Simulation summary

According to PBE0-D3(BJ), the gas-phase reaction [Ga(NMe2)]2 → 2 Ga(NMe2) (remark: not checked against measurements) has an enthalpy of dissociation at 298 K of 83.0 kJ mol⁻¹ and a ΔS_rxn at 298 K and 1 bar of 168 J/(mol K).